| formula | symmetry | case | functional | remark | result |
|---|---|---|---|---|---|
| anti-CdI2-type dititanium monoxide | - | - | PW91 | - | electronic density of states near the Fermi level (within about 0.2 eV) 0.367 states/eV per atom; avg. Fermi velocity vF 3.740 10⁵ m/s |
| β-LiPb (110) surface | - | 5.0 Å thick layer | GGA-PBE | - | electronic density of states near the Fermi level (within about 0.2 eV) 0.645 states/eV per atom |
| MnFeTe2 | P-3m1, trigonal | - | RPBE | doubtful | electronic density of states near the Fermi level (within about 0.2 eV) 0.442 states/eV per atom; degree of spin polarisation around EF 47.20 % |
| ThCr2Si2-type ScCo2Si2 (100) surface | - | 5.6 Å thick layer | GGA-PBE | - | electronic density of states near the Fermi level (within about 0.2 eV) 0.754 states/eV per atom |
| CuAuTe | Cmcm | (010) surface, 4.4 Å film | LDA | - | electronic density of states near the Fermi level (within about 0.2 eV) 0.243 states/eV per atom |
| NaNiSe2 (001) surface | C2/c, monoclinic | 4.9 Å thick layer | GGA-PBE | - | electronic density of states near the Fermi level (within about 0.2 eV) 0.714 states/eV per atom |
| Pt2Al3 (10-10) surface | P-3m1, trigonal | 7.3 Å thick layer | GGA-PBE | doubtful | electronic density of states near the Fermi level (within about 0.2 eV) 0.269 states/eV per atom |
| AgPb (110) surface | Pm-3m, cubic | 7.8 Å thick layer | r²SCAN | - | electronic density of states near the Fermi level (within about 0.2 eV) 0.483 states/eV per atom |
| VWMoSi6 (100) surface | Fmm2, orthorhombic | 9.1 Å thick layer | GGA-PBE | - | electronic density of states near the Fermi level (within about 0.2 eV) 0.685 states/eV per atom |
| HfTi2N3 (001) surface | Immm, orthorhombic | 9.3 Å thick layer | GGA-PBE | - | electronic density of states near the Fermi level (within about 0.2 eV) 0.358 states/eV per atom |
| CoAuSi2 | Pmc21, orthorhombic | - | LDA | - | electronic density of states near the Fermi level (within about 0.2 eV) 0.333 states/eV per atom |
| dicobalt carbide (001) surface | Pnnm, orthorhombic | 4.2 Å thick layer | LDA | - | electronic density of states near the Fermi level (within about 0.2 eV) 1.760 states/eV per atom |
| LiMg2Ag (110) surface | Fm-3m, cubic | 7.1 Å thick layer | r²SCAN+rVV10 | - | electronic density of states near the Fermi level (within about 0.2 eV) 0.502 states/eV per atom |
| theta-Al2Cu (101) surface | - | 11.3 Å thick layer | GGA-PBEsol | - | electronic density of states near the Fermi level (within about 0.2 eV) 0.378 states/eV per atom |
| B2 NiAl | Pm-3m | (110) surface, 6.1 Å film | GGA-PBE | - | electronic density of states near the Fermi level (within about 0.2 eV) 0.505 states/eV per atom |
| SrAg2Hg (001) surface | Cmcm, orthorhombic | 11.3 Å thick layer | GGA-PBE | - | electronic density of states near the Fermi level (within about 0.2 eV) 0.520 states/eV per atom |
| ZrTaNb2N4 | P3m1 | - | GGA-PBE | - | electronic density of states near the Fermi level (within about 0.2 eV) 0.203 states/eV per atom |
| HfZrTiN3 | Imm2, orthorhombic | - | GGA-PBEsol | - | electronic density of states near the Fermi level (within about 0.2 eV) 0.373 states/eV per atom |
| LaNiBP | P4/nmm | (100) surface, 10.1 Å film | r²SCAN | - | electronic density of states near the Fermi level (within about 0.2 eV) 0.389 states/eV per atom |
| B2 ScAg (110) surface | - | 14.6 Å thick layer | GGA-PBEsol | - | electronic density of states near the Fermi level (within about 0.2 eV) 1.044 states/eV per atom |
| 1T-iron dichloride | P-3m1, trigonal | freestanding sheet, layer number N = 1 | LDA | - | electronic density of states near the Fermi level (within about 0.2 eV) 0.823 states/eV per atom; degree of spin polarisation around EF -100 %; largest atomic spin magnetic moment 3.388 Bohr magnetons |
| CoPtGeSi (010) surface | Pmc21, orthorhombic | 18.1 Å thick layer | LDA | - | electronic density of states near the Fermi level (within about 0.2 eV) 0.334 states/eV per atom |
| CoCu2Ti | P4mm, tetragonal | - | r²SCAN | doubtful | electronic density of states near the Fermi level (within about 0.2 eV) 0.520 states/eV per atom |
| NbWS2Te2 | Cm, monoclinic | - | r²SCAN+D3(BJ) | - | electronic density of states near the Fermi level (within about 0.2 eV) 0.606 states/eV per atom |